First-principles data

Crystal, Symmetry, Case, Functional, Remark, Result
Ti(C6H6)2 dissociation into Ti(C6H6) and C6H6 on the Al-terminated (110) surface of γ-TiAl, -, -, harmonic transition-state theory on RPBE//rev-vdW-DF2, "may include the slab's own magnetism; the saddle is mainly another motion than the bond's breaking; the reactant is unbound in this method, so this means little", log10 of the forward rate constant in s⁻¹ (200 °C) -1.0; log10 of the forward rate constant in s⁻¹ (300 °C) 1.3; log10 of the forward rate constant in s⁻¹ (400 °C) 3.0
a-WO3 with 4.1 OH/nm² (W native oxide model), -, "tetrakis(dimethylamido)hafnium adsorbed on a full inhibitor layer of (dimethylamino)trimethylsilane (bound by SiMe3(NMe2) + H* → SiC3H9* + C2H7N; 2.7 per nm²), 1.46 nm² surface unit cell", transition-state theory on optB88-vdW//r²SCAN+rVV10, not checked against measurements; one patch of a glass that a learned potential made; with estimated vibrations, log10 of the rate constant of molecular desorption in s⁻¹ (150 °C) 9.5; log10 of the rate constant of molecular desorption in s⁻¹ (250 °C) 11.3; log10 of the rate constant of molecular desorption in s⁻¹ (350 °C) 12.6
atomic N adlayer on Si-terminated NiSi2(111), -, 1.15 nm² surface supercell, r²SCAN+rVV10//rev-vdW-DF2, not checked against measurements, "mean formation energy per adsorbate (0.9 per nm², against N2(g)) 0.76 eV"
Al(111) (clean surface), -, "surface Al atom (bonded to 2 Al, and to C, N and Si of the adsorbate; 2.1 Å above the adsorbate-free surface's top heavy atom) beside the adsorbed product of the step SiMe3* → SiMe2* + Me* (earlier: SiMe3(NMe2) dissociates at its bond to NMe2), surface concentration Γ = 0.91 nm⁻²", RPBE ΔSCF on r²SCAN+rVV10 geometries, "its lab check passed, but had no case like this; the product may have lower forms", "core-level Al 2p3/2 binding energy (from the Fermi level, calibrated to one measured line) 72.59 eV; core-level Al 2p3/2 binding-energy shift (relative to the substrate's own line) -0.06 eV"
gaseous tris(acetylacetonato)gallium (Ga(acac)3), -, "C atom (bonded to O and 2 C; one of 6 alike), isolated, in vacuum", r²SCAN+rVV10, -, bond length C-O 1.27 Å; shortest bond length C-C 1.40 Å; longest bond length C-C 1.50 Å
Cl substituting for Ti at the metastable form of the coincidence interface of C54 TiSi2(001) with N-terminated wurtzite AlN(000-1), -, "one solute per 0.79 nm² of interface, 4:9 surface-cell match, rotation angle 0.1°, AlN under 2.5% and 1.9% in-plane strain, a shortest, c longest", r2SCAN meta-GGA, "not checked against measurements; an idealized interface, with no sites tried inside the AlN; the clean interface may be only metastable", segregation energy from a substitutional site in bulk TiSi2 (negative if bound) (most stable site) -4.25 eV
vapor-phase elimination of atomic F from NbF5 to give NbF4, -, -, r²SCAN-D4//ωB97X-D3(BJ), not checked against measurements, bond dissociation energy at 0 K 5.52 eV
Ti5Si3, "P63/mcm, #193", "antisite disorder, long-range order parameter S = 0.76, with 1 fully ordered and 0 fully disordered", DFT (PBEsol), -, density 4.42 g/cm³; volume change from the perfect crystal with as many sites (uncertain by 0.5 points or more) 0.9 %
bare W(110) slab, -, "pentakis(dimethylamido)tantalum adsorbed on a full inhibitor layer of acetylacetone (enol) (bound by Hacac → C5H7O2* + ½ H2; 2.7 per nm²), 10 Pa gas pressure, 1.48 nm² cell", transition-state theory on rev-vdW-DF2//r²SCAN+rVV10, not checked against measurements; with estimated vibrations, "log10 of the equilibrium fractional coverage by the intact molecule, ignoring reactions (250 °C) -10.3"
"the aqueous conversion of [Cd(C2H2N3)(H2O)5]⁺ (octahedral, singlet, ligand bound by 1 ring N) to [Cd(C2H3N3)(OH)(H2O)3]⁺ (trigonal bipyramidal, singlet, ligand bound by 1 ring N, protonated at ring N)", -, "balanced by liquid water; ligand, in any protonation state: 1,2,4-triazole", LC-ωPBE-D3(BJ)/SMD//B3LYP-D4 with no outer waters, not checked against measurements, standard Gibbs energy change at 25 °C 6.3 kJ/mol
the reaction C2H4* → CH2CH* + H* on Si-terminated C54-TiSi2(111), -, -, RPBE//rev-vdW-DF2, -, activation barrier from the adsorbed reactant 0.80 eV; energy of the transition state relative to the gas-phase reactant 0.67 eV
O interstitial in amorphous InGaZnO4, -, "charge -1, with O bonded to Ga at 1.86 Å, Ga at 1.94 Å", r2SCAN meta-GGA, a learned potential made the glass, Bader charge of that O -1.04 e
amorphous In-Ga-Zn oxide (In:Ga:Zn = 2:1:3), -, "Zn atom (bonded to 5 O at 1.99 to 2.49 Å), defect-free, quenched sample 1", HSE06 on r²SCAN geometries, such values missed their lab check; a learned potential made the glass, quadrupole coupling C_Q of ⁶⁷Zn -20.9 MHz
Si(100)(2×1) with two H atoms per dimer (one on each Si), -, "etch step (*Si)2(*SiH)SiF + HF(g) + H2O(g) → (*Si)2SiF2 + *SiH2 + H2O(g) (HF breaking the Si-Si dimer bond, with H2O as the proton's relay; biaxially strained by +2%), 1.23 nm² supercell", r²SCAN+rVV10, the saddle covers only part of the step, zero-point correction to the activation barrier (from the adsorbed state) -0.04 eV; zero-point correction to the transition-state energy (relative to the separated reactants) 0.12 eV
bare (100) face of TiN, -, "bis(tert-butylimido)bis(dimethylamido)molybdenum adsorbed on a full inhibitor layer of 3-hexyne (bound by hexyne → C6H9* + ½ H2; 2.8 per nm²), 1.78 nm² surface unit cell", optB88-vdW//r²SCAN+rVV10, not checked against measurements; its electronic state is in doubt, molecular adsorption energy (negative if bound) -0.98 eV
bare (100) face of MgO, -, "C atom (in C5H7O2; bonded to 3 H and C; one of 2 alike) of reacted acetylacetone (enol) (split into C5H7O2 (on Mg) and H (on O)), surface concentration Γ = 0.71 nm⁻²", PBEsol ΔSCF on r²SCAN+rVV10 geometries, other products may be lower, "core-level C 1s binding energy (from the vacuum level of the adsorbate-free surface, calibrated to one measured line) 289.51 eV"
amorphous SiO2 film surface with an areal OH density of 4.1/nm², -, "tetrakis(dimethylamido)hafnium adsorbed on a full inhibitor layer of 1,2,4-triazole (bound by triazole + OH* → C2H2N3* + H2O; 3.4 per nm²), less one molecule per cell,, 1.45 nm² surface unit cell", rev-vdW-DF2//r²SCAN+rVV10, not checked against measurements; one patch of a glass that a learned potential made; the slab has a lower form, molecular adsorption energy (negative if bound) -0.96 eV
Ru(0001) surface with a 1/4 ML p(2×2) oxygen adlayer in hcp hollow sites, -, "Cl atom (in Cl2Ge; bonded to Ge) of reacted GeCl4 (split into Cl2Ge (on O and Ru) and 2 × Cl (on Ru)), surface concentration Γ = 0.99 nm⁻²", PBEsol ΔSCF on r²SCAN+rVV10 geometries, not checked against measurements; other products may be lower, "core-level Cl 2p3/2 binding-energy shift (relative to Cl bonded to Ge in gaseous GeCl4, after adding the adsorbate-free surface's work function) -2.70 eV"
amorphous indium gallium zinc oxide with an atomic ratio of In:Ga:Zn = 1:2:1, -, "O atom (bonded to 3 Ga; 2.96 Å from the defect) at interstitial H (charge -1; as a hydroxyl; nearest metals Zn at 2.5 Å, Zn at 2.5 Å, Zn at 2.5 Å, Ga at 3.2 Å and Ga at 3.2 Å)", LAK on r²SCAN geometries, "such values missed their lab check; a learned potential made the glass; metals trap two of the electrons, and in HSE06 such forms are almost never as stable as charge +1; includes a lasting rearrangement of the glass", quadrupole coupling C_Q of ¹⁷O 5.15 MHz
vacuum-separated Hf0.5Zr0.5O2 (110) slab containing 4 cation planes and constructed from the nonpolar orthorhombic structure (space group Pbcn), -, "indexed with a = 5.0 Å, b = 5.7 Å, c = 5.2 Å, alternating Hf/Zr layers, no adsorbates", r²SCAN+rVV10, the same calculation in HSE06 missed its lab check; the k-mesh can miss a band edge, "ionisation energy (from the bulk band edge, mean of both faces) 6.91 eV"
C, "Fd-3m, #227", "Cl_i, q = -1, without phonon-carrier scattering", HSE06 (partly with r²SCAN force constants) + T-matrix and Boltzmann transport, "the same calculation in r2SCAN missed its lab check on dopants that give free carriers; from a small supercell, whose images affect the defect strongly", threshold defect concentration (lowering the lattice thermal conductivity at 300 K by 10%) 1.5e+18 cm⁻³; threshold defect concentration (lowering the lattice thermal conductivity at 300 K by 50%) 2e+19 cm⁻³
acid hydrolysis of the Ge–O bond in the GeO2 cluster model GeCl(OH)2-OGeH3 by aqueous H3O⁺, -, "1 M etchant, 3 more waters treated explicitly, associative channel", r²SCAN-D4/SMD//B3LYP-D4, this method missed its lab check, "Gibbs energy barrier at 25 °C (largest rise from the reactants or any minimum reached first) 47.7 kJ/mol; log10 of the Eyring rate per bond in s⁻¹ (25 °C, 1 mol/L of etchant) 4.4"
amorphous GeS2 network, -, "reaction Ge-S + HF → Ge-F + H-S of one molecule with one Ge-S bond, one bond chosen as representative, 2.26 Å long, coordination 4 S at the attacked Ge and 2 Ge at the leaving S, angle at that S 82°", PBE0-D3(BJ) on r²SCAN+rVV10 geometries, "barely checked against measurements; a learned potential made the glass; probably about 0.2 eV too low, to judge by coupled cluster on molecules", transition-state energy (relative to the free gas and the empty glass) 1.25 eV; activation barrier (from the molecule's lowest state beside the bond) 1.14 eV
gaseous Hf(iPr)Cl3⁻, -, "doublet, anion of: trichloro(isopropyl)hafnium", ωB97X-D3(BJ), -, Hf-C distance (center to ligand) 2.258 Å; Hf-Cl distance (center to ligand) 2.433 Å; smallest C-Hf-Cl angle 93 degrees; largest C-Hf-Cl angle 132 degrees; smallest Cl-Hf-Cl angle 100 degrees; largest Cl-Hf-Cl angle 147 degrees